Calculated properties

Compound & System & Method & Remark & Total EI cross section (15 eV) [Å²] & Total EI cross section (20 eV) [Å²] & Total EI cross section (30 eV) [Å²] & Total EI cross section (50 eV) [Å²] & Total EI cross section (70 eV) [Å²] & Total EI cross section (100 eV) [Å²] \\
\hline
gaseous SiHF3 & name: trifluorosilane & binary-encounter-Bethe (BEB) theory on G0W0 levels//ωB97X-D3(BJ) & not checked against measurements & 0.0141 & 0.679 & 2.60 & 4.68 & 5.55 & 5.94 \\
gaseous TaF5(NCMe) & name: (acetonitrile)pentafluorotantalum & binary-encounter-Bethe (BEB) theory on G0W0 levels//ωB97X-D3(BJ) & not checked against measurements & 0.198 & 2.72 & 7.66 & 12.8 & 14.9 & 15.7 \\
gaseous CF3OCHF2 & name: difluoromethyl trifluoromethyl ether & binary-encounter-Bethe (BEB) theory on G0W0 levels//ωB97X-D3(BJ) & not checked against measurements & 0.0411 & 1.01 & 4.00 & 7.67 & 9.34 & 10.2 \\
gaseous BeH2 & name: beryllium dihydride & binary-encounter-Bethe (BEB) theory on G0W0 levels//ωB97X-D3(BJ) & not checked against measurements & 0.534 & 1.45 & 2.45 & 2.98 & 2.94 & 2.70 \\
gaseous ZrF4(NCMe) & name: (acetonitrile)tetrafluorozirconium & binary-encounter-Bethe (BEB) theory on G0W0 levels//ωB97X-D3(BJ) & not checked against measurements & 0.282 & 2.84 & 7.36 & 12.1 & 13.9 & 14.6 \\